Simulation summary

| Formula | Space group | Case | Functional | Remark | Result |
|---|---|---|---|---|---|
| organosilicate glass (SiCOH) with one methyl group to each Si (modelled as Si22C22O33H66) | - | reaction Si-O + HF → Si-F + H-O of one molecule with one Si-O bond, at one 1.63 Å bond picked as typical, with the attacked Si bonded to 3 O and 1 C, and the leaving O to 2 Si at an angle of 148° to the bond | rev-vdW-DF2 on r2SCAN+rVV10 geometries | barely checked against measurements; the glass is a bond-switching model; probably about 0.2 eV too low, to judge by coupled cluster on molecules; a higher saddle may lie on the way | saddle-point energy (isolated molecule + pristine glass taken as zero) 0.85 eV; transition-state energy above the molecule's lowest state beside the bond 1.18 eV |
| amorphous SiO2 with 4.1 OH per nm² | - | etch step (*O)SiF3 + HCl(g) → *OH + SiClF3(g) (HCl breaking the last Si-O back bond; once the site has reacted with 1 HF), at a site where one Si atom starts bonded to F at 1.56, F at 1.57, F at 1.57, O at 1.59 Å, 1.45 nm² cell | r2SCAN+rVV10 | not checked against measurements; one patch of a glass that a learned potential made; one site of one small amorphous model; the surface is metastable, as it has a lower form | adsorption energy E_ads prior to reaction, with negative values for exothermic adsorption -0.36 eV; overall reaction energy, separated reactants to separated products 0.45 eV; E_rxn at the best site found, isolated reactants to isolated products 0.40 eV; energy change from the separated reactants to the products as adsorbed, desorption not included 0.04 eV; energy change on desorption of the gaseous product 0.41 eV |
| the gas-phase reaction GaMe3(NCMe) → GaMe3 + MeCN | - | NCMe: acetonitrile | ωB97M-V//PBE0-D3(BJ) | this method missed its lab check | BDE_298 40.2 kJ mol⁻¹; ΔG (298 K, 1 bar) -1 kJ mol⁻¹; ΔG (500 K, 1 bar) -31 kJ mol⁻¹; ΔG (700 K, 1 bar) -59 kJ mol⁻¹ |
| the reaction Cu(acac)2(g) + 7/2 [AlH(CH3)2]2(g) → CuAl(s) + Al(acac)(CH3)2(g) + AlH2(acac)(g) + 4 Al(CH3)3(g) + 5/2 H2(g) | - | acac: acetylacetonate | optB88-vdW//rev-vdW-DF2 | this method missed its lab check, putting depositions too far uphill | E_elec(products) − E_elec(reactants) -2.26 eV; Gibbs free energy change at 200 °C for gaseous reactants and products each at 1 bar -5.24 eV; Gibbs free energy change at 300 °C for gaseous reactants and products each at 1 bar -5.81 eV; Gibbs free energy change at 400 °C for gaseous reactants and products each at 1 bar -6.37 eV |
| aqueous [Ni(C6H5O7)(OH)(H2O)2]²⁻ ion | - | octahedral, triplet, ligand bound by 1 alcohol OH and 2 carboxyl O, protonated at coordinated alcohol O; ligand, in any protonation state: citrate | ωB97M-V/SMD//B3LYP-D4 with no outer waters | - | orbital energy of the HOMO -9.007 eV; lowest unoccupied molecular orbital (LUMO) energy (state may be diffuse) 0.807 eV; continuum-model energy of solvation -837.4 kJ mol⁻¹; electric dipole moment with respect to the center of mass 10.91 D |
| interstitial H in amorphous Ga-Zn oxide (Ga:Zn = 1:1) | - | - | DFT-r2SCAN | a learned potential made the glass; not checked against measurements; leaves out levels buried in the valence band; some of its traps are shallow in r2SCAN, and may ionise in a larger cell | standard deviation over sites of the filled Kohn-Sham defect level (charge -1, as a hydroxyl beside two trapped electrons) 0.33 eV |
| vacuum-separated HfO2 (101) slab containing 6 cation planes and constructed from the tetragonal structure (space group P42/nmc) | - | indexed on a 3.6 × 3.6 × 5.2 Å cell, bare, doped with 1 Y for Hf and 1 interstitial H per 45 Å² cell, dopants in the outermost cation layer | LDA on r2SCAN+rVV10 geometries | the same calculation in r2SCAN+rVV10 missed its lab check; the doped film is only metastable; the doped film is only metastable with the dopants in the middle | Y seg. energy vs. mid-slab position (favourable when negative) -2.275 eV per Y |
| decomposition of SiFCH3* into CH3* + SiF* on the Si-terminated (021) facet of TiSi2 in the C49 structure (cell axes a < c < b) | - | - | r2SCAN+rVV10//rev-vdW-DF2 | the same calculation in rev-vdW-DF2 missed its lab check | energy barrier for the surface reaction from the adsorbed initial state 1.23 eV |
| Si(100)-(2×1), with one H on each dimer atom | - | etch step (*Si)2Si(OH)2 + H2O(g) → (*Si)Si(OH)3 + *SiH (H2O breaking the Si-Si back bond; once the site has reacted with 1 H2O), 1.18 nm² cell | transition-state theory on r2SCAN+rVV10 | this method missed its lab check on barriers | log10 of the rate of passing over the activation barrier in s⁻¹ per available site, gas reactant at 1 Torr, 25 °C -13.1; log10 of the rate of passing over the activation barrier in s⁻¹ per available site, gas reactant at 1 Torr, 250 °C -6.9; log10 of the rate of passing over the activation barrier in s⁻¹ per available site, gas reactant at 1 Torr, 600 °C -3.4; common logarithm of the elementary-step rate constant in s⁻¹ at 25 °C, referenced to the adsorbed state -10.0; common logarithm of the elementary-step rate constant in s⁻¹ at 250 °C, referenced to the adsorbed state -0.7; common logarithm of the elementary-step rate constant in s⁻¹ at 600 °C, referenced to the adsorbed state 4.2 |
| dissociation of adsorbed SiH2Cl2 into adsorbed SiH2Cl and Cl on Mo(111) | - | - | RPBE//rev-vdW-DF2 | not checked against measurements | reaction energy relative to isolated adsorbed species, without coadsorbate interactions -2.00 eV |
| the reaction H2* → 2 H* on Ir(111) precovered with 3.1 acac per nm² | - | 1.61 nm² cell, acac: acetylacetonate | harmonic transition-state theory on RPBE//rev-vdW-DF2 | the layer has a lower arrangement that the search missed; the search may have missed a lower arrangement of the layer; no saddle, as the path falls straight to the products | log10 of the probability of reaction per impinging gas molecule at 300 °C, provided the layer does not block it -4.4 |
| the aqueous equilibrium [Si(C6H4O2)2(OH)2]²⁻ + C6H6O2 ⇌ [Si(C6H4O2)3]²⁻ + 2 H2O | - | ligand, in any protonation state: catecholate | r2SCAN-D4/SMD//B3LYP-D4 with no outer waters | not checked against measurements, and ωB97M-V/SMD's mean absolute error on binding constants is 8.1 log units | logarithm of the equilibrium constant (log_10 K) at 25 °C 8.8 |
| atomic Br adsorbed on Ru(0001), with a quarter layer of O in hcp hollows (2×2) | - | θ = 0.99 nm⁻² | rev-vdW-DF2 | not checked against measurements | adsorbate binding energy E_b (more negative = stronger binding) -3.17 eV; adsorption energy E_ads, with ½ E(Br2) as the adsorbate reference -1.93 eV |
| Mo(NMe2)4 adsorbed on bare Cu(111) | - | molecular adsorption, coverage 0.67 nm⁻² | rev-vdW-DF2 | - | shortest interfacial Mo-Cu bond, adsorbate Mo to substrate Cu 2.71 Å |
| a-Si3N4 with an areal density of 4.3 per nm² for NH2 and 4.3 per nm² for NH | - | (1,3-cyclohexadiene)(p-cymene)ruthenium adsorbed on a full inhibitor layer of acetylacetone (enol) (bound by Hacac + NH2* → C5H7O2* + NH3; 3.4 per nm²), supercell area 1.16 nm², p_gas = 10 Pa | transition-state theory on HSE06-D3(BJ)//r2SCAN+rVV10 | not checked against measurements; one patch of a glass that a learned potential made; the slab has a lower form; with estimated vibrations | log10 θ_eq of the intact molecule at 250 °C, neglecting reactions -7.8 |
| gaseous IrOBr⁻ | - | anion of: bromooxoiridium | ωB97M-V//ωB97X-D3(BJ) | a ground state's spin is unsure | spin multiplicity of the lowest electronic state 2 |
| HfSiO4 | I41/amd | Mo on Si's site | DD-RSH-CAM | less sure for a partly filled d or f shell | (2+/+) thermodynamic transition level above the valence band edge 3.61 eV; (2+/+) thermodynamic transition level below the conduction band edge 5.26 eV; (+/0) thermodynamic transition level above the valence band edge 4.41 eV; (+/0) thermodynamic transition level below the conduction band edge 4.45 eV; (0/-) thermodynamic transition level above the valence band edge 6.03 eV; (0/-) thermodynamic transition level below the conduction band edge 2.83 eV |
| vacuum-separated Hf0.5Zr0.5O2 (100) slab containing 8 cation planes and constructed from the tetragonal structure (space group P42/nmc) | - | indexed with a = 3.6 Å, b = 3.6 Å, c = 5.2 Å, alternating Hf/Zr layers, no adsorbates | HSE06 on r2SCAN+rVV10 geometries | not checked against measurements | polymorph energy of the bulk from which the slab was cut, measured from the monoclinic (P21/c) bulk 124.3 meV per cation |
| reaction RuHCl3(g) + e⁻ → RuCl3⁺(g) + H(g) + 2e⁻ | - | - | B2GP-PLYP-D3(BJ)//ωB97X-D3(BJ) | not checked against measurements; a ground state's spin is unsure | thermochemical onset at 0 K 11.71 eV |
| one Pt atom on free-standing monolayer 1T-ZrS2 with one S vacancy in the upper face | - | where it lands from above, in a periodic sheet of 47 atoms | HSE06+rVV10 on r2SCAN+rVV10 geometries | - | highest occupied molecular orbital (HOMO) energy with respect to the vacuum on the atom's side of the sheet -7.11 eV; LUMO energy relative to the vacuum level on the atom's side -4.96 eV |
| NH2 adsorbed on θ-TaN(0001), with a full layer of NH in the places of the next N | - | coverage 1.12 per nm², intact | RPBE | not checked against measurements; an idealized termination; at best metastable, as a reacted form is lower in r2SCAN+rVV10; a bond of the surface opens | adsorbate binding energy E_b (more negative = stronger binding) -0.48 eV |
| an interstitial H2 molecule in amorphous InGaZnO4 (cooled at 3 K/ps) | - | Fermi level at the conduction band minimum, against H2 gas | DFT-HSE06 | a learned potential made the glass; not checked against measurements | standard deviation of the formation energy across sites next to voids where H2 remains intact (q = 0) 0.05 eV |
| rocksalt MgO with 4 Mg replaced by Ba in a supercell of 16 formula units | - | one SQS realization, zero-stress geometry, s.g. P1, a ≤ b ≤ c in pseudocubic notation | r2SCAN+rVV10 | this method missed its lab check; the rock-salt cell is probably only metastable; the rock-salt cell is partly reconstructed | polar soft-mode frequency ω_SM along a 54 cm-1; polar soft-mode frequency ω_SM along b 139 cm-1; soft-mode frequency (E ∥ c) 54 cm-1; proportion of the ionic dielectric response along a arising from the soft phonon 0.28; ratio of the soft-mode dielectric strength to the ionic permittivity along b 0.12; c-axis soft-mode contribution normalized to the c-axis ionic dielectric constant 0.11 |
| gas-phase reaction InMe2(NHEt) → InMe2(NH2) + C2H4 | - | - | ωB97M-V//PBE0-D3(BJ) | not checked against measurements | ΔrH(298 K) 62.5 kJ mol⁻¹; ΔG (298 K, 1 bar) 16 kJ mol⁻¹; ΔG (500 K, 1 bar) -18 kJ mol⁻¹; ΔG (700 K, 1 bar) -52 kJ mol⁻¹ |